With MACE-MPA-0 (machine-learned potential), we obtain for LiRhSnZr (No. 216) an E_form of -0.8 eV atom⁻¹.